Computed values

r²SCAN run on Mo2CH [No. 164] finished: mass density = 8.79 g cm⁻³, energy relative to competing phases = 201 meV atom⁻¹, atomisation energy per atom = 5.26 eV atom⁻¹, DOS(E_F) = 0.55 per eV per atom
r²SCAN run on hcp FeH [No. 194] finished: atomic volume = 6.8 Å³/atom